First-principles data

ScBa2TaO6 (space group Pmm2)
functional: PBEsol
E_f: -3.27 eV per atom

NbSe2, sheet
functional: PBE
E_f: -0.87 eV per atom

tetragonal InGa4As2Sb3 (space group #119)
functional: PET-OMAD-S+D3(BJ) (machine-learned potential)
E_f: -0.09 eV per atom

cubic MoCoSi (space group #216)
functional: r2SCAN
remark: doubtful: it includes the strain energy of another functional's geometry
E_f: -0.16 eV per atom

monoclinic ZrNb7N8 (space group #10)
functional: PET-OMat-S (machine-learned potential)
E_f: -1.04 eV per atom

cubic BaPtSi (space group #198)
functional: r2SCAN
remark: doubtful: it includes the strain energy of another functional's geometry
E_f: -1.05 eV per atom

tetragonal Pb2HfTaO6 (space group #123)
functional: r2SCAN
remark: doubtful: it includes the strain energy of another functional's geometry
E_f: -2.53 eV per atom

monoclinic PtCo2NiB4 (space group #6)
functional: LDA
remark: doubtful: it includes the strain energy of another functional's geometry
E_f: -0.27 eV per atom

rhombohedral Zn2GeSnO6 (space group #146)
functional: LDA
remark: doubtful: it includes the strain energy of another functional's geometry
E_f: -1.86 eV per atom

monoclinic Y2ScInN4 (space group #8)
functional: PW91
remark: doubtful: it includes the strain energy of another functional's geometry
E_f: -1.26 eV per atom

orthorhombic BiPb2NbO6 (space group #38)
functional: LDA
remark: doubtful: it includes the strain energy of another functional's geometry
E_f: -1.90 eV per atom

WLi (space group Pmma)
functional: LDA
E_f: 0.65 eV per atom

CdZn3O4 (space group P-4m2)
functional: PBEsol
E_f: -1.35 eV per atom

hexagonal Pd6Ge2Si (space group #174)
functional: PBEsol
E_f: -0.63 eV per atom

tetragonal TiWRu2 (space group #123)
functional: PBEsol
E_f: -0.26 eV per atom

cubic calcium zirconate (space group #221), input structure: Cmmm, No. 65
functional: MACE-MPA-0+D3(BJ) (machine-learned potential)
E_f: -3.29 eV per atom
experimental value: CaZrO3 (Pnma): formation enthalpy -1765.2 kJ/mol (298 K)

hexagonal GdEu2Rh7B2 (space group #194)
functional: PBE+U
E_f: -0.54 eV per atom

monoclinic SnSi2O6 (space group #5)
functional: PBEsol
remark: doubtful: it includes the strain energy of another functional's geometry
E_f: -2.29 eV per atom

monoclinic AgGaCl4 (silver tetrachlorogallate) (space group #12)
functional: MACE-MPA-0+D3(BJ) (machine-learned potential)
E_f: -1.02 eV per atom

hexagonal NbWC2 (space group #187)
functional: PBEsol
E_f: -0.16 eV per atom

tetragonal Mn2FeCoNi12 (space group #139)
functional: PBEsol
E_f: -0.06 eV per atom

orthorhombic CdSnHg2S4 (space group #47)
functional: r2SCAN
remark: doubtful
E_f: -0.32 eV per atom

monoclinic Pb3Zr2TiO9 (space group #6)
functional: PW91
remark: doubtful: it includes the strain energy of another functional's geometry
E_f: -2.46 eV per atom

monoclinic Si2GeO6 (space group #5)
functional: PBEsol
remark: doubtful: it includes the strain energy of another functional's geometry
E_f: -2.46 eV per atom